DFT results

## SbSiTe3 [R-3, no. 148]
r2SCAN+rVV10 results
shear modulus G: 14 GPa
Young's modulus E: 35 GPa

## BeSi2C2 [P3m1, no. 156]
r²SCAN results
shear modulus G: 111 GPa
Young's modulus E: 275 GPa

## Sr2SnO4 [P-62m, no. 189]
r²SCAN results
shear modulus G: 58 GPa
Young's modulus E: 150 GPa

## KIn2O3 [I4/mmm, no. 139]
r²SCAN results
shear modulus G: 24 GPa
Young's modulus E: 66 GPa

## La2BiO2 [I4/mmm]
PBEsol results
shear modulus G: 33 GPa
Young's modulus E: 85 GPa

## Ni4TaNb3Sb4O24 [P2]
r2SCAN+U results
shear modulus G: 92 GPa
Young's modulus E: 240 GPa

## ordered Ge0.75Si0.25 [P-4m2, no. 115]
r²SCAN results
shear modulus G: 60 GPa
Young's modulus E: 142 GPa

## TiGeO4 [P2_1/c, no. 14]
r²SCAN results
shear modulus G: 131 GPa
Young's modulus E: 333 GPa

## MnCoGe2 [P21]
r²SCAN results
shear modulus G: 72 GPa
Young's modulus E: 179 GPa

## Lu2Sc4SiS5 [Cmcm, no. 63]
r²SCAN results
shear modulus G: 66 GPa
Young's modulus E: 161 GPa

## Mg2Mn3O8 [C2/m]
r²SCAN results
shear modulus G: 60 GPa
Young's modulus E: 159 GPa

## InI3 [Fddd]
r²SCAN results
shear modulus G: 7 GPa
Young's modulus E: 16 GPa